DFT results

polar orthorhombic (Pca21) Hf0.5Zr0.5O2 with Sc on 12.5% of the cation sites and compensating vacancies on 3.12% of the O sites, (001) film, 0% biaxial strain, one Hf14Zr14Sc4O62 SQS by r²SCAN+rVV10 -> ECN of Hf 6.7, mean bond length around Zr 2.137 Å
N on C's site with added H near the interface of nitrided SiO2 on the polar faces of 4H-SiC, 6.4 Å inside 4H-SiC at interface 1 with nitrided SiO2 (Si face, (0001)) by DFT (r2SCAN) (remark: one site in one model; shallow levels aren't counted; its depth differs with its charge) -> q(EF = E_VBM), 4H-SiC 2 e, q at EF = E_CBM (4H-SiC) 0.00 e
rhenium cluster (n = 3) on a bare MgO(100) substrate, best structure from the search, no reaction with the substrate by DFT-PBEsol (remark: the same calculation in r2SCAN+rVV10 missed its lab check) -> energy per atom to break the cluster up completely into isolated adatoms on the surface 2.88 eV, detachment energy of one atom to an isolated adatom 4.28 eV, ΔE per atom relative to bulk metal 4.67 eV, energy released per atom on forming the adsorbed cluster from free gas-phase atoms (positive if exothermic) 4.12 eV
(0001)-oriented hexagonal La2O3 with a hydroxylated surface carrying 10.0 OH sites per nm², surface O atom (bonded to 3 La, and to Al of the adsorbate; 0.3 Å below the adsorbate-free surface's top heavy atom; one of 2 alike) beside the adsorbed product of the step O-H* + O-AlEt2* → (O)2AlEt* + C2H6 (earlier: AlEt3 monomer binds at O-H and loses Et as C2H6), adsorption density 0.83 nm⁻² by r²SCAN ΔSCF on r²SCAN+rVV10 geometries (remark: its lab check passed, but had no case like this; one of several forms of this termination; the surface is metastable, as it has a lower form; the product may have lower forms; a little less sure, as it converged slowly) -> O 1s BE (vs. E_vac of the adsorbate-free surface, one-point calibration to experiment) 532.54 eV
anatase TiO2 in I41/amd, vanadium (V, which isn't a vacancy) on Ti's site, net spin 0 μB at charge +1 and 1 μB at charge 0 by DD-r²SCAN + one-dimensional multiphonon theory with HSE06 coupling (remark: the carrier changes its orbital on the way; from an extrapolated curve; such values missed their lab check badly, and real capture can be far faster) -> σn(T = 300 K) for direct multiphonon capture of an electron at a defect of charge +1 2.9e-15 cm²
IrSi in Pnma, Rh diffusion by exchange with a vacancy, substitutional on the Ir site, paired with an Ir vacancy, b < a < c setting, chemical potentials limited by the elemental phases or spontaneous vacancy formation, competing compounds neglected by PBEsol on r²SCAN geometries (remark: the same calculation in r2SCAN missed its lab check; an upper bound; diffusion in real samples may be far faster) -> activation energy of diffusion with equilibrium vacancies, Ir-rich 4.71 eV, activation energy of diffusion with equilibrium vacancies, Si-rich 3.26 eV
fluorinated monoclinic HfO2(-111), with 18.3 F per nm², reaction Hf(CH3COO)4* → Hf vacancy + Hf(CH3COO)4(g) at a top Hf atom (originally bonded to 6 F; already out on the surface, 6.3 Å from its lattice site), in a rebuilt form of the surface, 1.31 nm² cell by rev-vdW-DF2//r²SCAN+rVV10 (remark: not checked against measurements; crowded by its periodic images; includes a rearrangement of the surface; the surface has many rebuilt forms, and lower ones may exist; the surface is metastable, as it has a lower form) -> desorption energy of the volatile etch product 3.51 eV
amorphous mixed oxide of indium, gallium and zinc in the atomic proportions 1:3:2, Ga atom (bonded to 4 O and 1 H; to 4 O without the defect; 1.79 Å from the defect) at an O vacancy holding two H (charge 0; as two H on metals; the missing O was bonded to 1 Ga and 3 Zn; nearest metals Zn at 1.7 Å, Zn at 2.0 Å, Ga at 2.3 Å, Zn at 2.9 Å and Ga at 3.2 Å) by DFT (r2SCAN) (remark: such values missed their lab check; a learned potential made the glass) -> ⁷¹Ga quadrupole coupling C_Q (eQV_zz/h) -20.4 MHz, electric field gradient asymmetry parameter 0.38
reaction HfH(NH2)(Cp)* → Hf(NH2)(Cp)* + H* on Hf/N-terminated HfN(100) by optB88-vdW//rev-vdW-DF2 (remark: the same calculation in rev-vdW-DF2 missed its lab check) -> activation energy (Ea) relative to the adsorbed reactant state 0.99 eV
wurtzite GaN in P63mc, Cd on Ga's site next to Zn on Ga's site, charge -1, spin 1/2, about C1 symmetry, nucleus: Zn with 4 N at 2.00 to 2.02 Å, part of the defect, 2.01 Å from the atom with the most spin by PBEsol on HSE06 geometries -> ⁶⁷Zn electric quadrupole coupling e²qQ/h 15.9 MHz, atomic spin population (Voronoi partitioning) 0.040 electrons
As2Se3 (amorphous), reaction As-As + H2 → As-H + H-As of one molecule with one As-As bond, single As–As bond (2.54 Å) chosen for a low TS energy, attacked As with 2 Se and 1 As neighbours, leaving As with 2 Se and 1 As neighbours at angles of 84° and 99° to the bond by PBE0-D3(BJ) on r²SCAN+rVV10 geometries (remark: barely checked against measurements; a learned potential made the glass; other bonds change too; probably about 0.2 eV too low, to judge by coupled cluster on molecules; the gap nearly closes, so one determinant may be unreliable) -> energy of the transition state with respect to the separated reactants (free molecule and glass) 2.13 eV, activation energy Ea from the lowest-energy pre-reaction state at the bond 2.22 eV
amorphous SiO2 with 4.1 OH/nm², band of the bend of OH bonded to Si (mixed with the antisymmetric Si-O stretch of O bonded to two Si; the higher in wavenumber of 2 such; one mode per cell) at the reacting site before the step O-H* + O-SiH3* → (O)2SiH2* + H2 (earlier: SiH3(NiPr2) binds at O-H and loses NiPr2 as HNiPr2), 1.5 nm² supercell by rev-vdW-DF2 (remark: not checked against measurements; one small patch, and a learned potential made the glass) -> IR band intensity per simulation cell (electric field along the surface normal) 34 km/mol